{"formula": "the third transition state in the aqueous cleavage of the Si-O bond of Si(OH)2F-OSiH3 (a cluster model of SiO2) by H2PO4⁻", "case": "3 further explicit waters, etchant at 1 mol/L, associative path; at this point: Si-O breaks", "xc": "B3LYP-D4/C-PCM", "Si-O distance (bond to the leaving group) [Å]": 2.281, "magnitude of the imaginary frequency [cm-1]": 135}
{"formula": "the first transition state in the aqueous cleavage of the Si-O bond of Si(OSiH3)2(NH2)-OSiH3 (a cluster model of silicon oxynitride) by acid hydrolysis with H3O⁺", "case": "3 further explicit waters, etchant at 1 mol/L, associative path; at this point: Si-O forms", "xc": "B3LYP-D4/C-PCM", "Si-O distance (bond to the leaving group) [Å]": 1.611, "magnitude of the imaginary frequency [cm-1]": 133, "Si-O distance (forming bond) [Å]": 2.342, "angle between the forming bond and the bond to the leaving group [degrees]": 81}
{"formula": "transition state in the aqueous cleavage of the Si-O bond of Si(OSiH3)2(CH3)-OSiH3 (a cluster model of a low-k organosilicate) by HCl", "case": "3 further explicit waters, etchant at 1 mol/L, its parts already together, direct path with no adduct; at this point: Si-Cl forms, Si-O breaks and 2 H transfers", "xc": "B3LYP-D4/C-PCM", "Si-O distance (bond to the leaving group) [Å]": 2.198, "magnitude of the imaginary frequency [cm-1]": 98, "Si-Cl distance (forming bond) [Å]": 2.247, "angle between the forming bond and the bond to the leaving group [degrees]": 177}
{"formula": "intermediate in the aqueous cleavage of the Si-O bond of Si(OH)F2-OSiH3 (a cluster model of SiO2) by water (helped by NH3)", "case": "3 further explicit waters, etchant at 1 mol/L, associative path; at this point: adduct", "xc": "B3LYP-D4/C-PCM", "Si-O distance (bond to the leaving group) [Å]": 1.662}
{"formula": "fourth transition state in the aqueous cleavage of the Si-O bond of SiF3-OGe(OH)3 (a cluster model of SiGe's oxide) by HF", "case": "3 further explicit waters, etchant at 1 mol/L, associative path; at this point: H transfer", "xc": "B3LYP-D4/C-PCM", "Si-O distance (bond to the leaving group) [Å]": 1.994, "magnitude of the imaginary frequency [cm-1]": 471}
{"formula": "the second transition state in the aqueous cleavage of the Si-O bond of Si(OSiH3)2(OCH3)-OSiH3 (a cluster model of SiO2) by water", "case": "3 further explicit waters, in pure water, associative path; at this point: H transfer", "xc": "B3LYP-D4/C-PCM", "Si-O distance (bond to the leaving group) [Å]": 1.749, "magnitude of the imaginary frequency [cm-1]": 454}
{"formula": "third intermediate in the aqueous cleavage of the Si-O bond of SiF3-OSi(OH)3 (a cluster model of SiO2) by HO2⁻ (keeping its O-O bond)", "case": "3 further explicit waters, etchant at 1 mol/L, associative path; at this point: adduct", "xc": "B3LYP-D4/C-PCM", "Si-O distance (bond to the leaving group) [Å]": 1.705}
{"formula": "second intermediate in Si–O bond cleavage of Si(OH)3-OSiH3 (SiO2 cluster model) by HF in water", "case": "1 further explicit water, etchant at 1 mol/L, associative path; at this point: adduct", "xc": "B3LYP-D4/C-PCM", "Si-O distance (bond to the leaving group) [Å]": 1.908, "Si-F distance (new bond) [Å]": 1.699, "angle between the new bond and the bond to the leaving group [degrees]": 178}
{"formula": "first intermediate in the aqueous cleavage of the Si-O bond of Si(OH)3-OTi(OH)3 (a cluster model of a silicate of Ti) by acid hydrolysis with H3O⁺", "case": "3 further explicit waters, etchant at 1 mol/L, associative path; at this point: adduct", "xc": "B3LYP-D4/C-PCM", "Si-O distance (bond to the leaving group) [Å]": 1.659}
{"formula": "second transition state in the aqueous cleavage of the Si-O bond of Si(C3H7)(OH)2-OSiH3 (a cluster model of a low-k film or a silane's monolayer) by HF", "case": "3 further explicit waters, etchant at 1 mol/L, associative path; at this point: H transfer", "xc": "B3LYP-D4/C-PCM", "Si-O distance (bond to the leaving group) [Å]": 1.883, "magnitude of the imaginary frequency [cm-1]": 538}
{"formula": "reactant complex of the gas-phase reaction Al(CH3CH(CH3)O)(CH3)2 + SiF(OSiH3)3 → Al(CH3)2F + Si(OSiH3)3(OCH(CH3)2)", "case": "singlet; second reactant: a molecular model of a fluoride; surface modeled: silica", "xc": "ωB97X-D3(BJ)", "Si-O distance (bond that the reaction forms) [Å]": 1.73, "Si-O Mayer bond order (bond that the reaction forms)": 0.81}
{"formula": "first transition state in the aqueous cleavage of the Si-O bond of Si(OH)3-OH by HF with H3O⁺", "case": "3 further explicit waters, etchant at 1 mol/L, its parts already together, associative path; at this point: Si-F forms and 3 H transfers", "xc": "B3LYP-D4/C-PCM", "Si-O distance (bond to the leaving group) [Å]": 1.697, "magnitude of the imaginary frequency [cm-1]": 195, "Si-F distance (forming bond) [Å]": 2.166, "angle between the forming bond and the bond to the leaving group [degrees]": 177}
{"formula": "TS2 (aqueous Si–O cleavage by H2F3⁻, SiF3-OSiH3 cluster model of SiO2)", "case": "3 further explicit waters, etchant at 1 mol/L, associative path; at this point: Si-F forms and 3 H transfers", "xc": "B3LYP-D4/C-PCM", "Si-O distance (bond to the leaving group) [Å]": 1.695, "magnitude of the imaginary frequency [cm-1]": 46, "Si-F distance (forming bond) [Å]": 2.649, "angle between the forming bond and the bond to the leaving group [degrees]": 78}
{"formula": "the intermediate in the aqueous cleavage of the Si-O bond of Si(SiH3)3-OH (a cluster model of silicon) by HF2⁻", "case": "3 further explicit waters, etchant at 1 mol/L, associative path; at this point: adduct", "xc": "B3LYP-D4/C-PCM", "Si-O distance (bond to the leaving group) [Å]": 1.882, "Si-F distance (new bond) [Å]": 1.845, "angle between the new bond and the bond to the leaving group [degrees]": 178}
{"formula": "first transition state in the aqueous cleavage of the Si-O bond of Si(CH2Cl)(OH)2-OSiH3 (a cluster model of a low-k film or a silane's monolayer) by OH⁻", "case": "3 further explicit waters, etchant at 1 mol/L, associative path; at this point: Si-O forms and H transfer", "xc": "B3LYP-D4/C-PCM", "Si-O distance (bond to the leaving group) [Å]": 1.669, "magnitude of the imaginary frequency [cm-1]": 158, "Si-O distance (forming bond) [Å]": 2.382, "angle between the forming bond and the bond to the leaving group [degrees]": 175}
{"formula": "fourth transition state in the aqueous cleavage of the Si-O bond of Si(OH)2F-OSi(OH)3 (a cluster model of SiO2) by water (helped by NH4⁺)", "case": "3 further explicit waters, etchant at 1 mol/L, associative path; at this point: Si-O breaks", "xc": "B3LYP-D4/C-PCM", "Si-O distance (bond to the leaving group) [Å]": 2.271, "magnitude of the imaginary frequency [cm-1]": 132}
{"formula": "first transition state in the aqueous cleavage of the Si-O bond of Si(CH2Cl)(OH)2-OSiH3 (a cluster model of a low-k film or a silane's monolayer) by H3PO4", "case": "3 further explicit waters, etchant at 1 mol/L, associative path; at this point: Si-O forms", "xc": "B3LYP-D4/C-PCM", "Si-O distance (bond to the leaving group) [Å]": 1.637, "magnitude of the imaginary frequency [cm-1]": 105, "Si-O distance (forming bond) [Å]": 2.176, "angle between the forming bond and the bond to the leaving group [degrees]": 81}
{"formula": "the first intermediate in the aqueous cleavage of the Si-O bond of Si(NHSiH3)(OSiH3)(OH)-OSiH3 (a cluster model of silicon oxynitride) by HF", "case": "3 further explicit waters, etchant at 1 mol/L, associative path; at this point: adduct", "xc": "B3LYP-D4/C-PCM", "Si-O distance (bond to the leaving group) [Å]": 1.797, "Si-F distance (new bond) [Å]": 1.740, "angle between the new bond and the bond to the leaving group [degrees]": 179}
{"formula": "first transition state in the aqueous cleavage of the Si-O bond of SiF3-OSi(OH)F2 (a cluster model of SiO2) by acid hydrolysis with H3O⁺", "case": "3 further explicit waters, etchant at 1 mol/L, associative path; at this point: Si-O forms", "xc": "B3LYP-D4/C-PCM", "Si-O distance (bond to the leaving group) [Å]": 1.605, "magnitude of the imaginary frequency [cm-1]": 123, "Si-O distance (forming bond) [Å]": 2.277, "angle between the forming bond and the bond to the leaving group [degrees]": 82}
{"formula": "second intermediate in the aqueous cleavage of the Si-O bond of Si(OH)-O at a corner of the prism Si6O9, on the edge between its two triangles, whose other corners bear H (a cluster model of SiO2) by HF", "case": "3 further explicit waters, etchant at 1 mol/L, associative path; at this point: adduct", "xc": "B3LYP-D4/C-PCM", "Si-O distance (bond to the leaving group) [Å]": 2.000, "Si-F distance (new bond) [Å]": 1.686, "angle between the new bond and the bond to the leaving group [degrees]": 176}
{"formula": "third transition state in the aqueous cleavage of the Si-O bond of Si(OH)3-OB(OH)3⁻ (a cluster model of borosilicate glass) by water (helped by H3PO4)", "case": "3 further explicit waters, etchant at 1 mol/L, associative path; at this point: Si-O breaks", "xc": "B3LYP-D4/C-PCM", "Si-O distance (bond to the leaving group) [Å]": 2.268, "magnitude of the imaginary frequency [cm-1]": 138}
{"formula": "the first intermediate in the aqueous cleavage of the Si-O bond of SiF3-OB(OH)2 (a cluster model of borosilicate glass) by HF2⁻", "case": "3 further explicit waters, etchant at 1 mol/L, associative path; at this point: adduct", "xc": "B3LYP-D4/C-PCM", "Si-O distance (bond to the leaving group) [Å]": 1.649}
{"formula": "second transition state in the aqueous cleavage of the Si-O bond of SiF3-OGe(OH)3 (a cluster model of SiGe's oxide) by OH⁻", "case": "3 further explicit waters, etchant at 1 mol/L, associative path; at this point: Si-O forms", "xc": "B3LYP-D4/C-PCM", "Si-O distance (bond to the leaving group) [Å]": 1.724, "magnitude of the imaginary frequency [cm-1]": 98, "Si-O distance (forming bond) [Å]": 2.813, "angle between the forming bond and the bond to the leaving group [degrees]": 84}
{"formula": "first transition state in the aqueous cleavage of the Si-O bond of Si(OH)3-OB(OH)2 (a cluster model of borosilicate glass) by HF with H3O⁺", "case": "3 further explicit waters, etchant at 1 mol/L, its parts already together, associative path; at this point: Si-F forms and 2 H transfers", "xc": "B3LYP-D4/C-PCM", "Si-O distance (bond to the leaving group) [Å]": 1.608, "magnitude of the imaginary frequency [cm-1]": 258, "Si-F distance (forming bond) [Å]": 2.229, "angle between the forming bond and the bond to the leaving group [degrees]": 85}